Computed values

Q: What does PET-OMat-S (machine-learned potential) give for V2SiMoC4 in P3m1?
A: The Hill shear modulus is 53.66 GPa, the Young's modulus (Voigt–Reuss–Hill average) is 147.9 GPa, the stiffness matrix element C11 is 290.0 GPa, the stiffness matrix element C12 is 137.9 GPa, the stiffness matrix element C13 is 152.0 GPa and the stiffness matrix element C33 is 367.1 GPa.